Relaxed structures from a DFT study of the etch step (*N)SiF3 + H2O(g) → *NH + SiF3(OH)(g) (H2O breaking the last Si-N back bond; once the site has reacted with 2 HF) on amorphous Si3N4 with 4.3 NH2 and 4.3 NH per nm²

They can include metastable forms, forms that only their symmetry keeps from distorting, and reference structures, such as a clean host or a free molecule. Many lattices were held, and may come from another functional. Learned potentials proposed many of the starting structures, and made any amorphous part.

A slab (3 F, 30 H, 45 N, 1 O and 31 Si atoms), relaxed in r2SCAN+rVV10 with the first 39 atoms held:
110
Lattice="10.7284 0 0 0.5929 10.8538 0 0 0 22.5" pbc="T T F"
H 2.188 4.547 6
H 5.754 2.33 6.18
H 10.494 4.261 6.169
H 3.997 7.335 6.398
H 6.981 8.052 6.418
H 3.483 2.948 6.589
H 6.258 10.457 6.727
H 5.228 4.859 6.786
Si 1.007 4.577 6.898
H 1.956 8.568 7.009
H 10.335 1.802 7.179
N 3.734 6.919 7.282
Si 5.192 1.868 7.478
N 3.711 2.662 7.536
N 8.811 6.255 7.483
H 2.967 10.382 7.474
N 5.474 0.144 7.553
H 8.732 0.884 7.606
H 11.187 8.916 7.608
N 0.959 6.191 7.706
Si 7.428 7.49 7.714
N 8.138 0.096 7.828
Si 4.791 5.75 7.882
Si 2.231 7.385 7.867
N 10.335 8.554 8.019
N 1.193 3.546 8.275
Si 10.277 6.88 8.401
N 3.258 10.443 8.433
Si 10.619 2.415 8.501
N 6.178 6.616 8.522
Si 6.697 0.455 8.707
N 6.376 2.136 8.839
Si 2.889 3.427 8.774
Si 9.291 9.658 8.783
Si 8.696 4.95 8.914
N 7.897 8.588 8.904
N 9.094 3.269 8.985
N 3.942 4.813 9.137
N 2.371 7.853 9.543
Si 2.241 0.796 9.612
N 0.528 1.143 9.565
Si 3.457 9.262 9.641
Si 7.524 3.033 9.793
N 9.786 5.967 9.78
N 7.258 4.741 9.877
N 3.092 2.245 10.009
N 4.957 8.642 9.994
Si 6.613 8.932 10.01
Si 6.389 6.191 10.209
N 9.636 10.546 10.293
N 7.07 10.542 10.355
Si 3.929 5.032 10.841
N 3.344 10.561 10.824
Si 10.516 0.266 10.915
Si 1.992 7.056 11.106
N 6.903 7.626 11.132
N 4.984 6.25 11.228
N 2.321 5.332 11.297
N 8.024 2.552 11.377
Si 10.042 5.753 11.434
Si 8.411 10.357 11.477
Si 4.749 7.927 11.625
N 0.901 9.658 11.633
Si 3.572 2.426 11.671
N 4.632 3.72 11.662
N 0.394 7.038 11.718
N 10.568 4.155 11.804
H 7.266 2.812 12.011
N 3.037 8.009 12.153
N 10.486 1.364 12.273
Si 9.531 2.823 12.258
N 8.904 8.815 12.256
Si 4.137 10.601 12.346
Si 1.453 4.274 12.416
Si 10.565 8.527 12.372
N 8.738 6.041 12.509
Si 7.866 7.484 12.53
N 4.419 1.195 12.558
N 2.143 2.696 12.591
H 4.929 4.084 12.577
N 5.161 9.259 12.7
H 6.11 9.616 12.804
Si 2.016 9.277 12.904
N 7.462 0.248 12.963
H 7.312 1.236 13.017
H 8.457 5.251 13.09
Si 1.201 1.386 13.309
N 2.759 10.739 13.405
N 8.981 3.307 13.827
H 8.589 10.761 13.751
N 0.716 8.697 13.876
N 1.38 4.883 14.038
N 6.935 7.391 13.989
Si 4.906 1.543 14.128
H 1.034 5.835 14.103
H 5.634 5.897 14.078
F 6.179 2.496 14.161
O 5.002 5.163 14.24
H 6.288 8.137 14.219
H 8.53 2.626 14.425
H 9.716 3.758 14.362
H 2.277 4.846 14.515
H 0.78 8.008 14.611
H 7.487 7.158 14.807
N 0.767 1.712 14.932
H 5.415 4.634 14.929
F 5.258 0.261 14.971
F 3.877 2.349 15.018
H 0.776 2.69 15.201
H 1.31 1.179 15.599

A slab (3 F, 30 H, 45 N, 1 O and 31 Si atoms), relaxed in r2SCAN+rVV10 with the first 39 atoms held:
110
Lattice="10.7284 0 0 0.5929 10.8538 0 0 0 22.5" pbc="T T F"
H 2.188 4.547 6
H 5.754 2.33 6.18
H 10.494 4.261 6.169
H 3.997 7.335 6.398
H 6.981 8.052 6.418
H 3.483 2.948 6.589
H 6.258 10.457 6.727
H 5.228 4.859 6.786
Si 1.007 4.577 6.898
H 1.956 8.568 7.009
H 10.335 1.802 7.179
N 3.734 6.919 7.282
Si 5.192 1.868 7.478
N 3.711 2.662 7.536
N 8.811 6.255 7.483
H 2.967 10.382 7.474
N 5.474 0.144 7.553
H 8.732 0.884 7.606
H 11.187 8.916 7.608
N 0.959 6.191 7.706
Si 7.428 7.49 7.714
N 8.138 0.096 7.828
Si 4.791 5.75 7.882
Si 2.231 7.385 7.867
N 10.335 8.554 8.019
N 1.193 3.546 8.275
Si 10.277 6.88 8.401
N 3.258 10.443 8.433
Si 10.619 2.415 8.501
N 6.178 6.616 8.522
Si 6.697 0.455 8.707
N 6.376 2.136 8.839
Si 2.889 3.427 8.774
Si 9.291 9.658 8.783
Si 8.696 4.95 8.914
N 7.897 8.588 8.904
N 9.094 3.269 8.985
N 3.942 4.813 9.137
N 2.371 7.853 9.543
Si 2.235 0.794 9.613
N 0.522 1.144 9.575
Si 3.462 9.26 9.64
Si 7.522 3.039 9.787
N 9.802 5.952 9.78
N 7.251 4.742 9.859
N 3.086 2.245 10.012
N 4.956 8.636 10.002
Si 6.613 8.924 10.015
Si 6.401 6.198 10.214
N 9.624 10.541 10.301
N 7.062 10.54 10.352
Si 3.932 5.048 10.835
N 3.34 10.559 10.82
Si 10.501 0.264 10.919
Si 1.978 7.071 11.104
N 6.932 7.623 11.124
N 4.994 6.253 11.236
N 2.319 5.348 11.283
N 8.011 2.584 11.384
Si 10.031 5.748 11.443
Si 8.394 10.347 11.484
Si 4.748 7.926 11.642
N 0.893 9.659 11.639
Si 3.58 2.427 11.667
N 4.628 3.73 11.661
N 11.11 7.043 11.736
N 10.583 4.156 11.86
H 7.248 2.882 11.996
N 3.026 8.012 12.156
N 10.463 1.365 12.284
Si 9.507 2.837 12.281
N 8.892 8.829 12.301
Si 4.14 10.603 12.334
Si 1.487 4.294 12.414
Si 10.553 8.535 12.392
N 8.679 6 12.452
N 4.423 1.198 12.556
N 2.155 2.702 12.599
H 4.917 4.086 12.578
Si 7.865 7.478 12.562
N 5.145 9.264 12.699
N 7.425 0.275 12.948
H 7.274 1.265 12.948
Si 2.016 9.29 12.907
H 6.093 9.577 12.883
H 8.58 5.309 13.198
Si 1.194 1.405 13.27
N 2.757 10.764 13.389
H 8.56 10.828 13.745
N 8.912 3.287 13.841
N 0.717 8.724 13.889
N 1.707 5.04 13.973
H 1.366 5.995 14.033
Si 4.876 1.52 14.14
N 7.064 7.461 14.066
F 6.078 2.56 14.203
H 3.605 5.218 14.238
H 6.383 6.72 14.221
H 8.123 2.811 14.253
O 4.59 5.202 14.329
H 9.647 3.37 14.536
H 6.699 8.316 14.461
H 1.34 4.497 14.749
H 0.754 8.071 14.657
N 0.717 1.919 14.85
F 5.308 0.249 14.96
F 3.788 2.221 15.059
H 4.741 4.646 15.1
H 10.699 1.364 15.256
H 1.494 1.925 15.503
